Computed values

According to DFT (r2SCAN), nickel germanide in P6/mmm has a formation enthalpy of -0.18 eV atom⁻¹. At the vdW-DF-cx level, BaSr2TeSe2 in Cc (remark: doubtful: it includes the strain energy of another functional's geometry) shows a formation enthalpy of -2.14 eV atom⁻¹. At the DFT (r2SCAN) level, SrPt₃C (strontium platinum carbide) in P4mm shows a formation enthalpy of -0.28 eV atom⁻¹. At the MACE-MPA-0 (machine-learned potential) level, CoCu2 in Cmcm shows a Hill shear modulus of 53.53 GPa, a Hill Young's modulus EH of 143.0 GPa, a maximum zone-centre vibrational frequency of the computational cell of 239.8 cm-1, a ν_VRH of 0.335, a longitudinal sound speed in the polycrystalline material of 4.944 km s⁻¹ and a polycrystalline transverse sound velocity of 2.461 km s⁻¹. At the MACE-MPA-0 (machine-learned potential) level, Nb2Co2SiGe in P21/m (2 + 2 superlattice) shows a K0 of 228 GPa. At the DFT (r2SCAN) level, intermetallic Pt₂CuAl₃ in Cmmm shows a formation enthalpy of -0.78 eV atom⁻¹. At the EAM (force field) level, Fe3Co3Ni2 in P2/c (2 + 2 superlattice) shows a K0 of 153 GPa. At the hybrid DFT (HSE06) level, Ti2SeS in P-6m2 (1 + 1 superlattice) shows a calculated energy band gap of 0.00 eV. According to DFT (PBEsol), intermetallic GdLuTi₄Ir₄ in P4/mmm ((1+1) SL) has a density of electronic states g(E) within roughly 0.4 eV on either side of the Fermi level of 0.938 states/eV per atom, a spin polarization near the Fermi level of -7.63 % and a maximum local spin moment of 7.101 μB. At the DFT (PBEsol) level, intermetallic Ti₆NbMoCu₄ in Pmmm ((2+2) SL) shows a V/N of 14.7 Å³ per atom. At the r2SCAN-L level, ordered PtIn₀.₅Ga₀.₅Si in P2₁/m ((2+2) SL) (remark: doubtful: it includes the strain energy of another functional's geometry) shows a formation enthalpy of -0.42 eV atom⁻¹. According to DFT (PBEsol), intermetallic VFe₂Pt₂ in C2/m (remark: doubtful) has a net magnetic moment μ of 0.90 μB/atom.